Crystal & Case & Theory & Effective coordination number of oxygen & Average bond length lav of O [angstrom] \\
\hline
non-polar orthorhombic (Pbcn) HfO2 with Ba on 6.25% of the cation sites and Ta on 12.5% of the cation sites & stress-free, one quasi-random Hf26Ta4Ba2O64 cell & r2SCAN+rVV10 & 2.7 & 2.072 \\
scandium-doped tetragonal Hf0.25Zr0.75O2 (space group P42/nmc) with Sc on 12.5% of its cation sites and compensating vacancies on 3.12% of its O sites & fully relaxed, single Zr21Hf7Sc4O62 SQS & r2SCAN+rVV10 & 3.5 & 2.157 \\